First-principles data

MnLaSrSbO6 (P21); DFT (r2SCAN); largest altermagnetic splitting between spin-up and spin-down bands: 0.02 eV; mean altermagnetic spin-splitting energy ⟨ΔE⟩: 0.004 eV; energy of the lowest non-altermagnetic order relative to the lowest altermagnetic order: 0.2 meV per magnetic atom
CrF3 (R-3c); r²SCAN+U; largest altermagnetic splitting between spin-up and spin-down bands: 0.08 eV; mean altermagnetic spin-splitting energy ⟨ΔE⟩: 0.015 eV; energy of the lowest non-altermagnetic order relative to the lowest altermagnetic order: 2.6 meV per magnetic atom